Simulation summary

formula & space group & system & theory & result \\
\hline
GaAlNAs & #156 & biaxially strained by +2% in the (0001) plane, cell otherwise fixed & GGA-PBEsol & mean NN distance 2.078 Å; shortest Ga–neighbor distance in the first coordination shell 2.163 Å; d$_{max}$ from Ga to its first coordination shell 2.163 Å \\
Mg$_3$Er$_2$Co$_2$ & #62 & - & GGA-PBE & lattice parameter a 18.42 Å; b lattice parameter 3.844 Å; cell parameter along the c axis 7.911 Å \\
Mg10GeBi & C2 & - & GGA-PBE & shortest Bi–neighbor distance in the first coordination shell 3.201 Å; d$_{max}$ from Bi to its first coordination shell 3.286 Å \\
Pb$_7$Ge$_3$Sn$_4$ & #160 & at p = 1.5 GPa & PET-OMAD-S (machine-learned potential) & average volume per atom 33.9 Å3/atom \\
FeCoB & Fmmm & - & GGA-PBE & lattice parameter a 4.191 Å; b lattice parameter 7.057 Å; cell parameter along the c axis 7.184 Å; mass density 7.852 g cm⁻³; mean NN distance 2.132 Å \\
SnHfO$_4$ & #65 & constrained to the SnGeO$_4$ lattice & GGA-PBE & theoretical smallest direct gap 3.088 eV \\
ZrRuPtSi$_2$ & #119 & - & GGA-PBE & average volume per atom 15.8 Å3/atom \\
Cd$_5$SSe$_2$Te$_2$ & #160 & -0.5% [0001] uniaxial strain & Stillinger-Weber (force field) & average volume per atom 29.4 Å3/atom \\